With DFT-PBEsol, we obtain for a (010) slab of intermetallic TiV6Mo5 (about 13 Å thick ({110} on the underlying cubic axes), with W for the outermost V) a mean nearest-neighbour distance of 2.621 angstrom, a thickness excluding van der Waals radii of 10.84 angstrom and a substituent–host nearest-neighbor distance in the film of 2.629 angstrom. With DFT (r2SCAN), we obtain for the (010) face of C2PS3Y6 (C2/m) (5.6 Å film) a mean nearest-neighbour distance of 2.485 angstrom, an extent of the slab's atomic coordinates along the surface normal of 4.056 angstrom and a min. internuclear distance of 2.293 angstrom. With DFT (r2SCAN), we obtain for the (10-11) face of LaC8 (lanthanum carbide) (P6/mmm) (9.5 Å film) a mean nearest-neighbour distance of 1.542 angstrom, an extent of the slab's atomic coordinates along the surface normal of 7.448 angstrom and a min. internuclear distance of 1.421 angstrom. Calculations on the (110) face of intermetallic LaYAgZn (P4mm) (10.2 Å film) with DFT (r2SCAN) yield a mean nearest-neighbour distance of 3.025 angstrom, an extent of the slab's atomic coordinates along the surface normal of 7.845 angstrom and a min. internuclear distance of 2.949 angstrom.